DFT results

Formula  Symmetry  Functional  Remark  Formation energy per atom [eV/atom]
Al4 As2 P1 Sb1  R3m, #160  DFT (r2SCAN)  doubtful: it includes the strain energy of another functional's geometry  -0.5